According to r2SCAN+U+rVV10 shifted to the HSE06 gap, Cl6 K1 Mg1 Mo1 [P-31c] has a direct absorption edge (α = 1 μm⁻¹) of 4.16 eV, a calculated onset energy in excess of the band gap E_g of 0.41 eV, a direct absorption edge (α = 10 μm⁻¹) of 5.28 eV, a direct-transition absorption coefficient α(589 nm) of 0.00 per μm and a maximum theoretical PV efficiency for a 0.5-micrometer-thick absorber (direct absorption only) of 0.0 %.
At the r2SCAN shifted to the HSE06 gap level, B2 Cu1 O6 Sn1 [P-1] shows a direct absorption edge (α = 1 μm⁻¹) of 4.06 eV, a calculated onset energy in excess of the band gap E_g of 0.05 eV, a direct absorption edge (α = 10 μm⁻¹) of 4.97 eV, a direct-transition absorption coefficient α(589 nm) of 0.00 per μm and a maximum theoretical PV efficiency for a 0.5-micrometer-thick absorber (direct absorption only) of 0.0 %.
According to r2SCAN+rVV10 shifted to the HSE06 gap, Ca2InCl5 [Cmcm] has a direct absorption edge (α = 1 μm⁻¹) of 4.83 eV, a calculated onset energy in excess of the band gap E_g of 0.44 eV, a direct absorption edge (α = 10 μm⁻¹) of 4.89 eV, a direct-transition absorption coefficient α(589 nm) of 0.00 per μm and a maximum theoretical PV efficiency for a 0.5-micrometer-thick absorber (direct absorption only) of 0.0 %.
According to r2SCAN+rVV10 shifted to the HSE06 gap, Br1 Np1 O1 [P4/nmm] has a direct absorption edge (α = 1 μm⁻¹) of 2.86 eV, a calculated onset energy in excess of the band gap E_g of 0.19 eV, a direct absorption edge (α = 10 μm⁻¹) of 2.87 eV, a direct-transition absorption coefficient α(589 nm) of 0.00 per μm and a maximum theoretical PV efficiency for a 0.5-micrometer-thick absorber (direct absorption only) of 5.8 %.
At the r2SCAN+U shifted to the HSE06 gap level, PbVO(PO4) [P-1] shows a direct absorption edge (α = 1 μm⁻¹) of 3.01 eV, a calculated onset energy in excess of the band gap E_g of 0.07 eV, a direct absorption edge (α = 10 μm⁻¹) of 5.28 eV, a direct-transition absorption coefficient α(589 nm) of 0.00 per μm and a maximum theoretical PV efficiency for a 0.5-micrometer-thick absorber (direct absorption only) of 2.7 %.
According to r2SCAN shifted to the HSE06 gap, F6 K2 Re1 [P-3m1] has a direct absorption edge (α = 1 μm⁻¹) of 4.19 eV, a calculated onset energy in excess of the band gap E_g of 0.09 eV, a direct absorption edge (α = 10 μm⁻¹) of 8.10 eV, a direct-transition absorption coefficient α(589 nm) of 0.00 per μm and a maximum theoretical PV efficiency for a 0.5-micrometer-thick absorber (direct absorption only) of 0.0 %.
At the r2SCAN+U+rVV10 shifted to the HSE06 gap level, Ba2 Br6 Co1 [P21/c] shows a direct absorption edge (α = 1 μm⁻¹) of 3.89 eV, a calculated onset energy in excess of the band gap E_g of 0.04 eV, a direct absorption edge (α = 10 μm⁻¹) of 4.77 eV, a direct-transition absorption coefficient α(589 nm) of 0.00 per μm and a maximum theoretical PV efficiency for a 0.5-micrometer-thick absorber (direct absorption only) of 0.1 %.
At the r2SCAN+rVV10 shifted to the HSE06 gap level, Cd1 F2 O2 Pb2 [C2/m] shows a direct absorption edge (α = 1 μm⁻¹) of 3.47 eV, a calculated onset energy in excess of the band gap E_g of 0.16 eV, a direct absorption edge (α = 10 μm⁻¹) of 4.26 eV, a direct-transition absorption coefficient α(589 nm) of 0.00 per μm and a maximum theoretical PV efficiency for a 0.5-micrometer-thick absorber (direct absorption only) of 1.3 %.
According to r2SCAN+rVV10 shifted to the HSE06 gap, C12H13N3O2S [P-1] has a direct absorption edge (α = 1 μm⁻¹) of 4.03 eV, a calculated onset energy in excess of the band gap E_g of 0.27 eV, a direct absorption edge (α = 10 μm⁻¹) of 4.09 eV, a direct-transition absorption coefficient α(589 nm) of 0.00 per μm and a maximum theoretical PV efficiency for a 0.5-micrometer-thick absorber (direct absorption only) of 0.0 %.
According to r2SCAN+rVV10 shifted to the HSE06 gap, C4H14O6P2Sn [P21/c] has a direct absorption edge (α = 1 μm⁻¹) of 7.31 eV, a calculated onset energy in excess of the band gap E_g of 0.22 eV, a direct absorption edge (α = 10 μm⁻¹) of 7.47 eV, a direct-transition absorption coefficient α(589 nm) of 0.00 per μm and a maximum theoretical PV efficiency for a 0.5-micrometer-thick absorber (direct absorption only) of 0.0 %.
At the r2SCAN shifted to the HSE06 gap level, Ba3 Ce2 O9 Pu1 [P-3m1] shows a direct absorption edge (α = 1 μm⁻¹) of 3.04 eV, a calculated onset energy in excess of the band gap E_g of 0.04 eV, a direct absorption edge (α = 10 μm⁻¹) of 3.62 eV, a direct-transition absorption coefficient α(589 nm) of 0.00 per μm and a maximum theoretical PV efficiency for a 0.5-micrometer-thick absorber (direct absorption only) of 2.0 %.
At the r2SCAN+rVV10 shifted to the HSE06 gap level, Cs1 Mg1 Sc1 Se3 [P21/m] shows a direct absorption edge (α = 1 μm⁻¹) of 3.19 eV, a calculated onset energy in excess of the band gap E_g of 0.43 eV, a direct absorption edge (α = 10 μm⁻¹) of 3.40 eV, a direct-transition absorption coefficient α(589 nm) of 0.00 per μm and a maximum theoretical PV efficiency for a 0.5-micrometer-thick absorber (direct absorption only) of 2.6 %.